DFT results

c-diindium trioxide, arsenic at an interstitial site (As_i), charge state +3, free-carrier scattering neglected, defect concentration 1 × 10²⁰ cm⁻³ by r2SCAN + T-matrix and Boltzmann transport (remark: this method missed its lab check on dopants that give free carriers; the defect's scattering is probably a little low; rough, as an atom is too loosely held to be harmonic) => reduction of the lattice thermal conductivity at 300 K 62 %, added thermal resistivity at 300 K 120 m K/kW
beta-Si3N4 (space group P63/m), As on Si's site, charge -1, As relaxed off the site, like an interstitial beside a vacancy, no free-carrier scattering, 1e20 defects/cm³, averaged over directions by r2SCAN + T-matrix and Boltzmann transport (remark: this method missed its lab check on dopants that give free carriers; the defect's scattering is probably a little low; may not be converged in the phonon mesh; this method makes the pure crystal's conductivity far too high; a defect's relative effect may be much too large) => reduction of the lattice thermal conductivity at 300 K 60 %
4H-carborundum (space group P63mc, No. 186), oxygen dopant on a carbon site (O_C), 4H polytype, off-center O on the hexagonal C site, neutral charge state, defect concentration 1×10²⁰ cm⁻³, directionally averaged by PBEsol (partly with r2SCAN force constants) + T-matrix and Boltzmann transport (remark: the same calculation in r2SCAN missed its lab check; from a small supercell, whose images affect the defect strongly) => reduction of the lattice thermal conductivity at 300 K 63 %, added thermal resistivity at 300 K 4.0 m K/kW
zinc-blende GeSi, tantalum dopant on a germanium site (Ta_Ge), ordered approximant, q = -1 defect with 2 unpaired e⁻, 1E20 defects/cc, free-carrier scattering not included by r2SCAN + T-matrix and Boltzmann transport (remark: this method missed its lab check on dopants that give free carriers; leaves out scattering by the defect's spin or reorientation; the real, disordered material conducts heat much less well) => reduction of the lattice thermal conductivity at 300 K 70 %, added thermal resistivity at 300 K 18 m K/kW
diamond cubic elemental silicon, lithium at an interstitial site (Li_i), charge state +1, free-carrier scattering neglected, defect concentration 1 × 10²⁰ cm⁻³ by HSE06 (partly with r2SCAN force constants) + T-matrix and Boltzmann transport (remark: the same calculation in r2SCAN missed its lab check on dopants that give free carriers) => reduction of the lattice thermal conductivity at 300 K 16 %, added thermal resistivity at 300 K 1.1 m K/kW
zinc-blende gallium monophosphide (space group F-43m, No. 216), arsenic dopant on a gallium site (As_Ga), with 1 × 10²⁰ cm⁻³ of charge-neutral defects by PBEsol (partly with r2SCAN force constants) + T-matrix and Boltzmann transport (remark: the same calculation in r2SCAN missed its lab check; from a small supercell, whose images affect the defect strongly; the force constants are rough) => reduction of the lattice thermal conductivity at 300 K 72 %, added thermal resistivity at 300 K 27 m K/kW
wurtzite aluminium nitride (space group P63mc, No. 186), carbon dopant on a nitrogen site (C_N), charge state -1, free-carrier scattering neglected, defect concentration 1 × 10²⁰ cm⁻³, directionally averaged by PBEsol (partly with r2SCAN force constants) + T-matrix and Boltzmann transport (remark: the same calculation in r2SCAN missed its lab check on dopants that give free carriers; the defect's scattering is probably a little low; the change in the bonds probably reaches beyond the atoms calculated) => reduction of the lattice thermal conductivity at 300 K 14 %, added thermal resistivity at 300 K 0.50 m K/kW
monoclinic HfO2 (space group P21/c), Ti on Hf's site, neutral, 1e20 defects/cm³, averaged over directions by r2SCAN + T-matrix and Boltzmann transport (remark: this method missed its lab check; the host's anharmonic force constants fit less well than usual) => reduction of the lattice thermal conductivity at 300 K 6.8 %, added thermal resistivity at 300 K 5.6 m K/kW
wurtzite beryllium monoxide (space group P63mc, No. 186), boron dopant on a beryllium site (B_Be), charge state +1, free-carrier scattering neglected, defect concentration 1 × 10²⁰ cm⁻³, directionally averaged by HSE06 (partly with r2SCAN force constants) + T-matrix and Boltzmann transport (remark: the same calculation in r2SCAN missed its lab check on dopants that give free carriers; the defect's scattering is probably a little low) => reduction of the lattice thermal conductivity at 300 K 28 %, added thermal resistivity at 300 K 1.0 m K/kW
wurtzite ZnO (space group P63mc), In on Zn's site, charge +1, no free-carrier scattering, 1e20 defects/cm³, averaged over directions by PBEsol (partly with r2SCAN force constants) + T-matrix and Boltzmann transport (remark: the same calculation in r2SCAN missed its lab check on dopants that give free carriers; the defect's scattering is probably a little low) => reduction of the lattice thermal conductivity at 300 K 23 %, added thermal resistivity at 300 K 6.3 m K/kW
rutile SnO2 (space group P42/mnm), Ti on Sn's site, neutral, 1e20 defects/cm³, averaged over directions by PBEsol (partly with r2SCAN force constants) + T-matrix and Boltzmann transport (remark: the same calculation in r2SCAN missed its lab check) => reduction of the lattice thermal conductivity at 300 K 10 %, added thermal resistivity at 300 K 3.0 m K/kW
periclase (magnesium monoxide), hydrogen at an interstitial site (H_i), charge state -1, free-carrier scattering neglected, defect concentration 1 × 10²⁰ cm⁻³ by HSE06 (partly with r2SCAN force constants) + T-matrix and Boltzmann transport (remark: the same calculation in r2SCAN missed its lab check on dopants that give free carriers; the defect's scattering is probably a little low) => reduction of the lattice thermal conductivity at 300 K 25 %, added thermal resistivity at 300 K 6.0 m K/kW
BN (space group F-43m), H on N's site, charge +1, 1 unpaired electron, no free-carrier scattering, 1e20 defects/cm³ by r2SCAN + T-matrix and Boltzmann transport (remark: this method missed its lab check on dopants that give free carriers; the defect's scattering is probably a little low; leaves out scattering by the defect's spin or reorientation) => reduction of the lattice thermal conductivity at 300 K 68 %, added thermal resistivity at 300 K 2.6 m K/kW
cubic diamond (carbon), iron at an interstitial site (Fe_i), charge state -1, 1 unpaired electron, free-carrier scattering neglected, defect concentration 1 × 10²⁰ cm⁻³ by r2SCAN + T-matrix and Boltzmann transport (remark: this method missed its lab check on dopants that give free carriers; leaves out scattering by the defect's spin or reorientation; rough, as its spin state depends on the k-points) => reduction of the lattice thermal conductivity at 300 K 89 %, added thermal resistivity at 300 K 3.4 m K/kW
rhombohedral ZnInGaO4 (IGZO) (space group R3m, No. 160), lithium dopant on an indium site (Li_In), ordered approximant, 1e20 defects/cc, each with charge -2, excl. free-carrier scattering, directional avg. by HSE06 (partly with r2SCAN force constants) + T-matrix and Boltzmann transport (remark: the same calculation in r2SCAN missed its lab check on dopants that give free carriers; the defect's scattering is probably a little low; the real, disordered material conducts heat much less well; probably a little high, from the phonon mesh; rough, as an atom is too loosely held to be harmonic) => reduction of the lattice thermal conductivity at 300 K 23 %, added thermal resistivity at 300 K 12 m K/kW
beta-gallium sesquioxide, indium dopant on a gallium site (In_Ga), Ga(oct) site, charge state 0, [defect] = 1 × 10²⁰ cm⁻³, directional average by HSE06 (partly with r2SCAN force constants) + T-matrix and Boltzmann transport (remark: the same calculation in r2SCAN missed its lab check; probably a little high, from the phonon mesh) => reduction of the lattice thermal conductivity at 300 K 7.5 %, added thermal resistivity at 300 K 5.0 m K/kW
cubic boron monoarsenide, fluorine at an interstitial site (F_i), charge state +1, free-carrier scattering neglected, defect concentration 1 × 10²⁰ cm⁻³ by r2SCAN + T-matrix and Boltzmann transport (remark: this method missed its lab check on dopants that give free carriers; rough, as an atom is too loosely held to be harmonic; its structure depends on the supercell's size) => reduction of the lattice thermal conductivity at 300 K 88 %, added thermal resistivity at 300 K 5.2 m K/kW
zinc-blende GaAs (space group F-43m), interstitial P, charge +1, no free-carrier scattering, 1e20 defects/cm³ by r2SCAN + T-matrix and Boltzmann transport (remark: this method missed its lab check on dopants that give free carriers; the defect's scattering is probably a little low) => reduction of the lattice thermal conductivity at 300 K 60 %, added thermal resistivity at 300 K 35 m K/kW
zinc-blende aluminium arsenide, fluorine dopant on an arsenic site (F_As), 1E20 defects/cm3 of charge +2, F relaxes away from the ideal site, phonon scattering by carriers not included by r2SCAN + T-matrix and Boltzmann transport (remark: this method missed its lab check on dopants that give free carriers; the defect's scattering is probably a little low) => reduction of the lattice thermal conductivity at 300 K 74 %, added thermal resistivity at 300 K 28 m K/kW
alpha-aluminum(III) oxide, molybdenum dopant on an aluminum site (Mo_Al), neutral defect with 3 unpaired electrons, concentration 1 × 10²⁰ cm⁻³, directionally averaged by PBEsol (partly with r2SCAN force constants) + T-matrix and Boltzmann transport (remark: the same calculation in r2SCAN missed its lab check; leaves out scattering by the defect's spin or reorientation) => reduction of the lattice thermal conductivity at 300 K 22 %, added thermal resistivity at 300 K 7.8 m K/kW
diamond-cubic Ge (space group Fd-3m), H on Ge's site, charge -3, H relaxed off the site, like an interstitial beside a vacancy, no free-carrier scattering, 1e20 defects/cm³ by PBEsol (partly with r2SCAN force constants) + T-matrix and Boltzmann transport (remark: the same calculation in r2SCAN missed its lab check on dopants that give free carriers; rough, as its electronic state depends on the k-points; the host's gap nearly or wholly closes in this functional; rough, as an atom is too loosely held to be harmonic; sensitive to a small gap between the defect's levels) => reduction of the lattice thermal conductivity at 300 K 72 %, added thermal resistivity at 300 K 51 m K/kW
wurtzite gallium mononitride (space group P63mc, No. 186), bismuth dopant on a gallium site (Bi_Ga), neutral defects, 1 × 10²⁰ cm⁻³, directionally averaged by r2SCAN + T-matrix and Boltzmann transport (remark: this method missed its lab check) => reduction of the lattice thermal conductivity at 300 K 67 %, added thermal resistivity at 300 K 8.4 m K/kW
c-boron monophosphide, magnesium at an interstitial site (Mg_i), charge state +2, free-carrier scattering neglected, defect concentration 1 × 10²⁰ cm⁻³ by HSE06 (partly with r2SCAN force constants) + T-matrix and Boltzmann transport (remark: the same calculation in r2SCAN missed its lab check on dopants that give free carriers; from a small supercell, whose images affect the defect strongly) => reduction of the lattice thermal conductivity at 300 K 51 %, added thermal resistivity at 300 K 1.9 m K/kW